Computed values

compound, space group, case, method, enthalpy relative to the I-4m2 phase [meV/atom]
ordered Sn₀.₅Ge₀.₅, "F-43m, #216", at 4 GPa, DFT (r2SCAN), -107.6